First-principles data

missing O atom with H added, near the boundary of amorphous Al2O3 on amorphous InGaZnO4, 5.1 Å deep in a-Al2O3, measured from interface 1 by HSE (remark: one site in one model; the passivant doesn't stay bonded at the defect) => M_tot (spin) for charge state +3 0.00 Bohr magnetons, length of the shortest bond formed by the H atom, with O, charge state +3 0.967 Å, intrinsic atomic orbital charge, H atom, q = +3 0.42 e
a-SiO2 with a surface OH coverage of 4.1 per nm², reaction Ru(C6H6)(chd) → Ru(C6H6)* + chd (Ru(C6H6)(chd) = (benzene)(1,3-cyclohexadiene)ruthenium) at a full inhibitor layer of (dimethylamino)trimethylsilane (bound by SiMe3(NMe2) + H* → SiC3H9* + C2H7N; 2.8 per nm²), 1.45 nm² periodic slab model by rev-vdW-DF2//r²SCAN+rVV10 (remark: not checked against measurements; a spectator ligand has slipped on or left its metal; one patch of a glass that a learned potential made; the slab has a lower form) => net reaction energy with reactants and products at infinite separation 3.49 eV
gas-phase dissociative electron attachment e⁻ + Ru(EtCp)Et(CO) → Ru(EtCp)Et⁻ + CO by B2GP-PLYP-D3(BJ)//ωB97X-D3(BJ) (remark: not checked against measurements) => thermochemical onset at 0 K 2.02 eV
rock-salt ZrP by PBEsol + Boltzmann transport with electron-phonon scattering (remark: the same calculation in r2SCAN missed its lab check on Hall coefficients for a constant mean free path) => ordinary low-field Hall coefficient R_H at 295 K (negative for electrons) -3.12 ×10⁻¹⁰ m³/C, Hall mobility limited by electron-phonon scattering at T = 295 K 14 cm² V⁻¹ s⁻¹
bare bixbyite In2O3(111), etch step HF(g) → F (on 2 In) + H (on 1 O) (HF splitting its H-F bond, starting over In and O), 1.78 nm² cell by rev-vdW-DF2//r²SCAN+rVV10 (remark: not checked against measurements) => relative energy of the product (separated reactants = 0) -1.86 eV
amorphous In-Ga-Zn oxide (In:Ga:Zn = 3:2:1), O atom (bonded to 3 In; 3.45 Å from the defect) at interstitial H (charge -1; as H on metal; nearest metals In at 1.7 Å, In at 2.0 Å, Ga at 2.6 Å, Ga at 2.7 Å and Ga at 3.5 Å) by r²SCAN (remark: such values missed their lab check; a learned potential made the glass; usually not the lowest form at this charge) => ¹⁷O quadrupole coupling C_Q (eQV_zz/h) 5.29 MHz, EFG tensor asymmetry 0.26
substitutional Zn at the Ti site 4.7 Å below the Si-terminated C54-TiSi2(111) surface, axes chosen so that a < b < c by RPBE on rescaled rev-vdW-DF2 geometries (remark: the same calculation in rev-vdW-DF2 missed its lab check on pure metals; the clean surface is partly reconstructed) => substitutional energy of Zn at the Ti site (μ_Zn and μ_Ti from the pure solids) 3.31 eV
self-trapped holes (a peroxide at charge +2) in amorphous InGaZnO4 (cooled at 3 K/ps), on atoms within a few Å of an O site at the top of the valence band, originally bonded to Zn at 1.86 Å, In at 2.03 Å, In at 2.10 Å, Fermi level at the conduction band minimum, against the perfect film by HSE (remark: a learned potential made the glass; not checked against measurements, and a related check on crystals missed; one site in one model) => charged-state formation energy (q = +2) 2.81 eV
Si0.5Ge0.5(001) 2×1 surface with spectator H adatoms away from the reaction site, its in-plane lattice fixed to that of Si (−2.0% strain), reaction SiHCl3(g) → SiHCl2* + Cl* (dissociative adsorption; SiHCl2 goes to the Ge atom and Cl to the Si atom) at the two atoms of one dimer (bare Si and bare Ge), 2.36 nm² simulation cell by transition-state theory on HSE06-D3(BJ)//r²SCAN+rVV10 (remark: r2SCAN+rVV10 missed its lab check on barriers; a barrierless path may exist; one random arrangement of the alloy) => decadic logarithm of the rate per available site in 1/s, from the gas phase over the barrier, at 1 Torr and 400 °C 2.6, decadic logarithm of the rate per available site in 1/s, from the gas phase over the barrier, at 1 Torr and 600 °C 2.3, decadic logarithm of the rate per available site in 1/s, from the gas phase over the barrier, at 1 Torr and 800 °C 2.2, decadic logarithm of the rate per available site in 1/s, from the gas phase over the barrier, at 1 Torr and 1000 °C 2.1, log10 k (s⁻¹) for barrier crossing from the adsorbed state, 400 °C 9.3, log10 k (s⁻¹) for barrier crossing from the adsorbed state, 600 °C 9.8
reaction Ti(HI)N* → TiN* + HI* on N/Ti-terminated TiN(100) by optB88-vdW//rev-vdW-DF2 (remark: this method puts whole depositions too far uphill) => surface reaction energy ΔE, each adsorbate in its own cell 0.41 eV
thermal ALD of RuSi on Ru/Si-terminated CsCl-type RuSi(110) from Ru(Me-amd)2(CO)2, then SiHCl3, then H2, doses: 10 Pa for 2 s then 100 Pa for 10 s then 100 Pa for 10 s, with 5 s purges, Me-amd: N,N'-dimethylacetamidinate by a mean-field microkinetic model on r²SCAN+rVV10//rev-vdW-DF2 (worse than guessing on published processes) (remark: this model missed its lab check; growth from the precursor alone may be false; the model has no sink for the precursor's carbon, so any that stays limits growth; some by-products' volatility is assumed; saturation is unsure, as dense layers rebuild the surface; self-limited growth, off the film's composition, with solid Si3N4 favoured) => net Ru deposition per ALD cycle at 300 °C 0.29 atoms/nm², net Si deposition per ALD cycle at 300 °C 0.44 atoms/nm²
amorphous Ga-Zn oxide (Ga:Zn = 2:1), O atom (neighbours Ga at 1.86 Å (which has 4 O), Zn at 1.99 Å (4 O), Zn at 2.00 Å (4 O), Zn at 2.09 Å (4 O)), defect-free, quenched sample 1 by r²SCAN (remark: not checked against measurements; a learned potential made the glass) => O 1s binding energy shift in the initial-state approximation, relative to the O mean in the pristine film 0.16 eV
0.5 ML O/Mo(110) in the (2×1) phase with O in threefold hollows, reaction H2O → OH* + H* (dissociative adsorption), 1.12 nm² simulation cell by rev-vdW-DF2//r²SCAN+rVV10 (remark: not checked against measurements) => adsorption energy prior to reaction, negative for binding -0.66 eV, product energy referenced to the separated reactants -0.81 eV, ΔE_rxn from the separated reactants to the product, at the most favourable site found -1.54 eV
wurtzite GaN with Sr on 25% of the cation sites and Sn on 25% of the cation sites, stress-free, one quasi-random Ga24Sr12Sn12N48 cell, uniform polarization reversal through the layered hexagonal structure by DFT-LDA (remark: not checked against measurements; a structure has almost no gap, so the k-mesh may be too coarse; an electronic state is unsure) => polarization switching barrier 263.3 meV per formula unit, energy difference between the reversed and initial states at fixed dopant positions -5.8 meV per formula unit
alpha-Al2O3 (R-3c, rhombohedral), Br_O defect, total magnetic moment 1 μB for q = 0 and 0 μB for q = -1 by DD-r²SCAN (remark: one charge is never the lowest (negative U); such values missed their lab check) => lattice relaxation energy in charge state 0, starting from the relaxed structure of charge state -1 2.01 eV, Huang–Rhys factor S for relaxation in charge state 0 from the geometry of charge state -1 34, effective phonon energy ħΩ in charge state 0, along the 0/-1 configuration coordinate 54 meV, lattice relaxation energy in charge state -1, starting from the relaxed structure of charge state 0 1.78 eV, Huang–Rhys factor S for relaxation in charge state -1 from the geometry of charge state 0 27, effective phonon energy ħΩ in charge state -1, along the 0/-1 configuration coordinate 58 meV
CaCu4Al8 (I4/mmm, tetragonal), r²SCAN geometry by HSE => ballistic-limit conductance per cross-sectional area, current crossing the (001) plane 0.375 ×10¹⁵ S/m², ballistic-limit conductance per cross-sectional area, current crossing the (100) plane 0.383 ×10¹⁵ S/m², ballistic-limit conductance per cross-sectional area, current crossing the (110) plane 0.424 ×10¹⁵ S/m², ballistic-limit conductance per cross-sectional area, current crossing the (101) plane 0.389 ×10¹⁵ S/m², ballistic-limit conductance per cross-sectional area, current crossing the (111) plane 0.406 ×10¹⁵ S/m²